Calculated properties

Ga7Te10 in R32 (at 300 K) was studied in r2SCAN+rVV10, where its κph ∥ a equals 1.0 W/m-K, its lattice contribution to the b-axis thermal conductivity equals 1.0 W/m-K and its lattice thermal conductivity κl in the c direction equals 1.6 W/m-K.

Conduction-band electrons in Cd1 Mg2 Se5 Zn2 in Imm2 was studied in r2SCAN with spin–orbit coupling, where its thermopower at 900 K for a doping level of 1e+18 cm⁻³ equals -411 μV K⁻¹, its thermopower at 900 K for a doping level of 1e+19 cm⁻³ equals -221 μV K⁻¹ and its thermopower at 900 K for a doping level of 1e+20 cm⁻³ equals -78 μV K⁻¹.

Within r²SCAN, Ga2 S4 Zn1 in P-42m is found to have a refractive index for light polarized perpendicular to the c axis of 2.364 and a refractive index for light polarized along the c axis of 2.340.

Within r2SCAN+U, Ga2 Mo1 O6 Sc1 in C2/c is found to have a one-dimensional rms displacement of Sc atoms at 0 K of 0.041 angstrom, a one-dimensional rms displacement of Ga atoms at 0 K of 0.036 angstrom, a one-dimensional rms displacement of Mo atoms at 0 K of 0.032 angstrom and a one-dimensional rms displacement of O atoms at 0 K of 0.054 angstrom.

Within r2SCAN with spin–orbit coupling, valence-band holes in Ag1 Ba1 S3 Y1 in Cmcm is found to have a (S²σ/τ)_max at T = 300 K of 9.1 ×10¹⁰ W/(m K² s), a (S²σ/τ)_max at T = 600 K of 24 ×10¹⁰ W/(m K² s) and a (S²σ/τ)_max at T = 900 K of 36 ×10¹⁰ W/(m K² s).

Within r2SCAN with spin–orbit coupling, conduction-band electrons in Cd2 Cu1 Ga1 S4 in Cm (remark: The undoped crystal's own electrons and holes change the coefficient by 10 μV/K or more up to 10¹⁸ per cm³ at 600 K and up to 10¹⁹ at 900 K, and the second set's often at heavier doping and lower temperature too. Those values hang on the gap, and on giving electrons and holes the same relaxation time. r2SCAN usually makes a gap too narrow. HSE06 gives these bands a gap of 1.13 eV) is found to have a maximum PF/τ at 900 K with a Seebeck coefficient of at least 100 μV/K in magnitude of 8.5 ×10¹⁰ W/(m K² s).

Ba2 Co1 Nb1 O6 in I4/mmm (at 300 K) was studied in r2SCAN+U, where its cubic-to-harmonic force ratio in percent at classical thermal displacements equals 16, its four-phonon scattering as a percentage of all scattering of heat-carrying phonons equals 9 and its percentage of κ_lat carried by phonon coherences equals 9.

Co1 Cu1 F6 Fe1 in P4_2nm was studied in r2SCAN+U, where its one-dimensional rms displacement of Cu atoms at 298 K equals 0.095 angstrom, its one-dimensional rms displacement of Co atoms at 298 K equals 0.093 angstrom, its one-dimensional rms displacement of Fe atoms at 298 K equals 0.093 angstrom and its one-dimensional rms displacement of F atoms at 298 K equals 0.122 angstrom.

Mg2C3 in Pnnm was studied in r²SCAN, where its mean linear CTE at 300 K equals 8.0 ppm/°C, its average linear CTE (300–1000 K) equals 9.8 ppm/°C, its coefficient of thermal expansion at 300 K in the full quasiharmonic approximation equals 8.2 ppm/°C, its mean Gruneisen coefficient γ(300 K) equals 0.99, its isochoric temperature derivative of pressure at 300 K equals 2.2 MPa/K and its zero-point lattice expansion ΔV/V equals 1.04 % of volume.

Within r2SCAN+U, Ba2 Cr1 Mo1 O6 in I4/mmm is found to have a formation enthalpy of -2.7 eV atom⁻¹.

RbPt2Se3 in R-3m was studied in HSE06 with spin–orbit coupling, where its undoped Seebeck coefficient at 900 K equals -610 μV K⁻¹.

Rb2Zn(H2P2O7)2·2H2O in P-1 was studied in r²SCAN, where its position of the strongest infrared absorption band equals 2619 cm-1, its integrated intensity of the strongest infrared absorption band equals 7995 km/mol, its total IR intensity equals 34849 km/mol and its highest longitudinal-optic (LO) polar mode frequency equals 3492 cm-1.

Cr3 Cu1 O8 in C2/m was studied in r2SCAN+U, where its specific isochoric heat capacity cv at T = 298 K equals 0.624 J g⁻¹ K⁻¹.

Within r²SCAN, Al1 F6 Li1 Mg1 in P321 is found to have a largest component of the Pockels tensor of 0.08 pm/V, a largest product of the cubed refractive index and the Pockels coefficient of 0.23 pm/V and a maximum electro-optic figure of merit n³r/ε (ε along the field) of 0.04 pm/V.

Within r²SCAN, K1 O3 Pd1 Sm1 in C2/m (at 300 K) is found to have a lattice thermal conductivity along the a axis within a single 100 nm grain of 3.4 W/m-K, a κL ∥ b (within one 100 nm grain) of 3.8 W/m-K and a c-axis κph within one 100 nm crystallite of 1.2 W/m-K.

Within r²SCAN, Ba2 O8 P2 Pd1 in C2/m is found to have a static εr of 7.

ordered ZrSe1.5S0.5 in Pmn2_1 was studied in r2SCAN and r2SCAN+rVV10, where its refractive index for light polarized along the a axis equals 3.439, its refractive index for light polarized along the b axis equals 3.413 and its refractive index for light polarized along the c axis equals 2.341.

Within r²SCAN, Al1 B4 H16 K1 in Fddd is found to have an electron Fröhlich coupling constant of 5.99 and an average LO phonon energy of 27 meV.

Within r²SCAN, O5 Sc2 Zn2 in R3m is found to have a V/N of 12 Å3/atom.

Electrons in ceria (CeO2) in Fm-3m was studied in HSE06 with spin–orbit coupling (remark: The electrons are so heavy that they may hop rather than move in bands, which the calculation assumes), where its thermopower at 600 K for a doping level of 1e+18 cm⁻³ equals -916 μV K⁻¹, its thermopower at 600 K for a doping level of 1e+19 cm⁻³ equals -718 μV K⁻¹, its thermopower at 600 K for a doping level of 1e+20 cm⁻³ equals -519 μV K⁻¹ and its thermopower at 600 K for a doping level of 1e+21 cm⁻³ equals -321 μV K⁻¹.

Within r²SCAN, ordered inverse spinel Zn2TiO4 (remark: signs depend on the cell's orientation) is found to have a piezoelectric constant e14 of -0.03 C/m².

Within HSE06 with spin–orbit coupling, valence-band holes in itsiite (Ba2CaSi4B2O14) (remark: The holes are so heavy that they may hop rather than move in bands, which the calculation assumes) is found to have a thermopower at 900 K for a doping level of 1e+18 cm⁻³ of 869 μV K⁻¹, a thermopower at 900 K for a doping level of 1e+19 cm⁻³ of 671 μV K⁻¹, a thermopower at 900 K for a doping level of 1e+20 cm⁻³ of 472 μV K⁻¹ and a thermopower at 900 K for a doping level of 1e+21 cm⁻³ of 271 μV K⁻¹.

Conduction-band electrons in Cd1 Cr1 O4 in Cmcm was studied in r2SCAN with spin–orbit coupling, where its thermopower at 600 K for a doping level of 1e+18 cm⁻³ equals -762 μV K⁻¹, its thermopower at 600 K for a doping level of 1e+19 cm⁻³ equals -564 μV K⁻¹, its thermopower at 600 K for a doping level of 1e+20 cm⁻³ equals -367 μV K⁻¹ and its thermopower at 600 K for a doping level of 1e+21 cm⁻³ equals -185 μV K⁻¹.

Cu1 Ge1 La3 Se7 in P6_3 was studied in r2SCAN and r2SCAN+rVV10, where its largest component of the Pockels tensor equals 1.07 pm/V, its largest product of the cubed refractive index and the Pockels coefficient equals 24.1 pm/V and its maximum electro-optic figure of merit n³r/ε (ε along the field) equals 1.59 pm/V.